The Be_Si-Mg_Si complex in 4H-SiC (space group No. 186) (lowest-energy configuration for each charge state) was studied in HSE06 (remark: the spin is unsure; its two charges lie on unlike sites or axes; not checked against measurements), where its (1-/2-) defect level above the top of the valence band equals 1.13 eV, its pressure coefficient of the (-1/-2) charge transition level with respect to the valence band edge equals 1 meV/GPa and its pressure derivative of the (-1/-2) level depth below the conduction-band minimum equals 2 meV/GPa.

diffusion of the pair of substitutional S and a vacancy on Al sites along the Σ3 (111)[1-10] symmetric tilt grain boundary in CsCl-type RuAl was studied in PBEsol (remark: not checked against measurements; a path might leave an antisite behind; a lower path may exist), where its migration activation energy Ea,m parallel to [1-10] equals 2.15 eV and its migration activation energy Ea,m parallel to [11-2] equals 2.15 eV.

Within r²SCAN-D4//ωB97X-D3(BJ), the gas-phase dissociation Cr(CO)4(NCMe) → Cr(CO)3(NCMe) + CO (NCMe: acetonitrile) (remark: not checked against measurements) is found to have a bond dissociation energy (BDE) at 0 K of 1.44 eV.

Within r²SCAN on HSE06 geometries, Sc on Hf's site next to Si on Hf's site in HfZrO4 (space group Pc) (polar orthorhombic phase, Hf and Zr in alternate (001) planes, charge 0, spin 1/2, about C1 symmetry, nucleus: O with 1 Sc at 2.04 Å, 1 Zr at 2.10 Å and 1 Hf at 2.17 Å, 2.93 Å from the atom with the most spin) (remark: a lower, rearranged state exists) is found to have an e²qQ/h for ¹⁷O of 1.26 MHz and a Voronoi spin population of the atom of 0.026 electrons.

An O atom (bonded to 2 In and 2 Zn; 3.38 Å from the defect) at an O vacancy with one H 3.4 Å away (charge -1; as H on metal; the missing O was bonded to 1 In, 1 Ga and 2 Zn; the metals nearest to the vacant site are In at 1.4 Å, In at 2.1 Å, In at 2.1 Å, Zn at 3.0 Å and Ga at 3.4 Å) in a-In–Ga–Zn–O with cation ratio In:Ga:Zn = 4:2:3 was studied in HSE06 on r²SCAN geometries (remark: such values missed their lab check; a learned potential made the glass; metals trap two of the electrons, and in HSE06 such forms are almost never as stable as charge +1), where its ¹⁷O quadrupole coupling C_Q (eQV_zz/h) equals -1.96 MHz.

the N_O defect in a-Ga-Zn-O (Ga/Zn = 5/1) (at an O site with original Ga–O bond lengths of 1.84, 1.86 and 2.01 Å) was studied in HSE06 (relaxed in HSE06) (remark: a learned potential made the glass; not checked against measurements, and a related check on crystals missed; the RPA puts such levels lower in energy; one site in one model; may include the glass's own relaxation; includes a lasting rearrangement of the glass), where its (1+/1-) defect level below the bottom of the conduction band equals 1.60 eV.

the first transition state in the aqueous cleavage of the Si-O bond of Si(CH=CH2)(CH3)2-OSiH3 (a cluster model of a silylated oxide or low-k film) by HF2⁻ (3 further explicit waters, etchant at 1 mol/L, associative path; at this point: Si-F forms and 2 H transfers) was studied in B3LYP-D4/C-PCM, where its d(Si–O) for the bond to the leaving group equals 1.772 Å, its abs(ν_imag) equals 100 cm⁻¹, its Si-F distance (forming bond) equals 2.181 Å and its entering group–reaction centre–leaving group angle equals 177 °.

Within r²SCAN, a freestanding 0.8-nm-thick (10-10)-oriented thin film of Pd2Al3 (space group No. 164) (7 atomic layers, symmetric Al termination) is found to have a separation of atomic planes 1 and 2 from the top after relaxation of 1.192 Å, a separation of atomic planes 2 and 3 from the top after relaxation of 1.212 Å and a separation of atomic planes 3 and 4 from the top after relaxation of 1.199 Å.